Crystal; Space group; Case; Method; Remark; Result
amorphous In-Ga-Zn-O (In:Ga:Zn = 2:1:3); -; O atom (bonded to 1 In and 3 Zn at 1.90 to 2.50 Å), defect-free, quenched sample 1; DFT-r2SCAN; "such values missed their lab check; a learned potential made the glass"; "quadrupole coupling C_Q of ¹⁷O 3.00 MHz; field-gradient asymmetry η 0.48"
hexagonal wurtzite AlN; -; (0001) film at +3% biaxial strain, uniform polarization reversal through the layered hexagonal structure; r2SCAN+rVV10; -; "volume per cation site (at the transition state) 18.80 Å³; c/a ratio (at the transition state) 1.329; calculated band gap (at the transition state) 4.2 eV"
fluorine-terminated (0001) surface of α-quartz SiO2 (9.7 F atoms per nm²); -; etch step (*O)2SiF2 + HCl(g) → (*O)SiClF2 + *OH (HCl breaking the Si-O back bond), 1.44 nm² cell; transition-state theory on HSE06-D3(BJ)//r2SCAN+rVV10 with a CCSD(T) cluster correction; r2SCAN+rVV10 missed its lab check on barriers; "log10 of the rate of crossing the barrier in s⁻¹ (from the gas at 1 Torr, per free site, 25 °C) -24.3; log10 of the rate of crossing the barrier in s⁻¹ (from the gas at 1 Torr, per free site, 250 °C) -12.9; log10 of the rate of crossing the barrier in s⁻¹ (from the gas at 1 Torr, per free site, 600 °C) -6.8; log10 of the rate constant of crossing the barrier in s⁻¹ (from the adsorbed state, 25 °C) -18.1; log10 of the rate constant of crossing the barrier in s⁻¹ (from the adsorbed state, 250 °C) -5.7"
GaN, layered hexagonal, buckling suppressed by constraint, In dopant on 33.3% of cation sites; -; stress-free, one quasi-random Ga32In16N48 cell; r2SCAN+rVV10; -; "mean Bader charge of Ga 1.68 e; mean Bader charge of In 1.63 e; mean Bader charge of N -1.66 e"
cubic ScNi2In intermetallic; No. 225; r2SCAN structure; r2SCAN + spin-orbit coupling; -; "ballistic conductance per area (across the (001) plane) 0.733 ×10¹⁵ S/m²; ballistic conductance per area (across the (110) plane) 0.817 ×10¹⁵ S/m²; ballistic conductance per area (across the (111) plane) 0.876 ×10¹⁵ S/m²"
interstitial O in amorphous In2O3; -; at a site where it rests at charge 0 as a peroxide ion, with O bonded to In at 2.20 Å, In at 2.49 Å, In at 2.58 Å, In at 2.65 Å, and O bonded to In at 2.21 Å, In at 2.27 Å, In at 2.31 Å; DFT-HSE06; "a learned potential made the glass; not checked against measurements, and a related check on crystals missed; one site in one model"; transition level above valence band (0/-2) 1.88 eV
the aqueous cleavage of the Ga-Sb bond of Ga(OH)2(H2O)-SbH2 (a cluster model of GaSb) by HCl; -; 3 further explicit waters, etchant at 1 mol/L, its parts already together, a path on which the metal first binds the new group; r2SCAN-D4/SMD//B3LYP-D4; "this method missed its lab check; includes the metal's uptake of water; the metal may hold too few waters"; Gibbs energy of the product complex relative to the separated reactants (25 °C) -28.8 kJ/mol
orthorhombic Hf0.5Zr0.5O2(100)/amorphous SiO2 stack; -; "O atom (bonded to 2 Hf at 2.10 to 2.31 Å and 2 Zr at 2.13 to 2.25 Å; 2.8 Å into the orthorhombic Hf0.5Zr0.5O2 from the interface) in a stack"; PBEsol ΔSCF on HSE06 geometries; "atoms' shifts narrowly missed their lab check; one small model of the interface; the alloy is an ordered stand-in"; "core-level O 1s binding-energy shift (relative to the mean line inside the orthorhombic Hf0.5Zr0.5O2) 0.12 eV; initial-state part of the O 1s shift (relative to the mean line inside the orthorhombic Hf0.5Zr0.5O2) 0.05 eV; final-state (screening) part of the O 1s shift (relative to the mean line inside the orthorhombic Hf0.5Zr0.5O2) 0.07 eV"
hydroxylated (-111) surface of monoclinic HfO2 with 2.3 terminal OH/nm² and 2.3 bridging OH/nm²; -; band of the antisymmetric deformation of CH3 bonded to Si (6 modes per cell) at the reacting site after the step O-H* + SiMe3(NMe2) → O-SiMe3* + HNMe2, 1.3 nm² cell; r2SCAN+rVV10; "such values missed their lab check in r2SCAN+rVV10; the product may have lower forms"; "harmonic wavenumber of the band's lowest mode 1423 cm-1; harmonic wavenumber of the band's highest mode 1456 cm-1; harmonic wavenumber (as seen by a field normal to the surface) 1452 cm-1; harmonic wavenumber (as seen by a field parallel to the surface) 1433 cm-1"
substitutional Ti on the W site in amorphous W36Si14N50; -; mean over sites; RPBE on r2SCAN geometries; "not checked against measurements; a learned potential made the glass; some hops don't start from their lowest state; sites were chosen for an easy hop of the host's atom"; "binding energy to a neighbouring W vacancy (positive if they attract) -0.03 eV; barrier to hop into a neighbouring W vacancy 0.76 eV; activation energy of the vacancy hop relative to W's own (barrier difference less binding) -0.49 eV"
amorphous Si2N2O network; -; reaction Si-N + HF → Si-F + H-N of one molecule with one Si-N bond, at one 1.75 Å bond picked as typical, with the attacked Si bonded to 4 N, and the leaving N to 3 Si at angles of 109° and 121° to the bond, with the molecule beside it, before it reacts; r2SCAN+rVV10; a learned potential made the glass; "distance from the attacked Si to the leaving N 1.75 Å; distance from the attacked Si to the molecule's F 3.89 Å; distance from the molecule's F to the transferred H 0.96 Å; distance from the leaving N to the transferred H 3.99 Å"
(31-44) twin in hcp Zr; -; -; DFT-r2SCAN; not checked against measurements; work of cleaving the perfect crystal on the boundary's planes 3.63 J/m²